Computed values

| Formula | System | Functional | Remark | Result |
|---|---|---|---|---|
| Si(100)-2×1:Cl, with a single Cl on every dimer atom | reaction Cl* + SiMe3(NMe2) → NMe2* + SiMe3Cl (SiMe3(NMe2) = (dimethylamino)trimethylsilane), in-plane cell area 1.18 nm² | r2SCAN+rVV10 | - | length of the new N-Si bond in the product 1.71 Å |
| fluorine-functionalized amorphous SiO₂ at a coverage of 4.1 F/nm² | reaction F* + aniline → NHPh* + HF, in-plane cell area 1.45 nm² | r2SCAN+rVV10 | one patch of a glass that a learned potential made; the slab has a lower form | length of the new N-Si bond in the product 1.70 Å |
| otherwise H-covered 4H-SiC(000-1) with bilayer steps | reaction N2(g) → N2* (addition to dangling bonds; one N atom bonds to each site) at two neighbouring atoms of a step's edge (bare Si and bare Si), 2.62 nm² cell | r2SCAN+rVV10 | - | smaller of the two new nitrogen–silicon bond lengths in the product structure 1.94 Å; larger of the two new nitrogen–silicon bond lengths in the product structure 1.94 Å |
| clean silicon (001) surface with a 2×1 reconstruction | reaction NH3(g) → NH2* + H* (dissociative adsorption; NH2 goes to the Si atom and H to the Ge atom) at the two atoms of one dimer (bare Si and bare Ge), in-plane supercell area 2.36 nm² | r2SCAN+rVV10 | - | N-Si bond length of the newly formed bond in the product 1.72 Å; H-Ge bond length of the newly formed bond in the product 1.54 Å |